DFT results

InGaAlP₃ in #20
functional: GGA-PBEsol
longitudinal speed of sound in a polycrystal: 5.925 km/s
transverse speed of sound in a polycrystal: 3.317 km/s
elastic Debye temperature: 393.4 K

K₃NaN₄Cl₂ in #8
functional: GGA-PBEsol
longitudinal speed of sound in a polycrystal: 4.074 km/s
transverse speed of sound in a polycrystal: 2.251 km/s
elastic Debye temperature: 268.9 K

ScWV₄ in #216
functional: PET-OMAD-S (machine-learned potential)
longitudinal speed of sound in a polycrystal: 5.014 km/s
transverse speed of sound in a polycrystal: 1.946 km/s
elastic Debye temperature: 269.2 K

Sc₆AsPS₄ in #12
functional: GGA-PBEsol
longitudinal speed of sound in a polycrystal: 6.894 km/s
transverse speed of sound in a polycrystal: 3.979 km/s
elastic Debye temperature: 504.7 K